Within ωB97M-V/SMD//B3LYP-D4, the first intermediate in the cleavage of the Al–P bond of the AlP cluster model AlCl₂(H₂O)-PH₂ by HBr in aqueous solution (3 further explicit waters, etchant at 1 mol/L, its parts already together, a path on which the metal first binds the new group; at this point: with the bond whole and no new group other than water on the metal) is found to have a bond order (Wiberg) of the Al–P linkage to the departing fragment of 0.48, a partial charge on the central Al from IAO population analysis of 1.09 e and a leaving-phosphorus IAO charge of 0.24 e.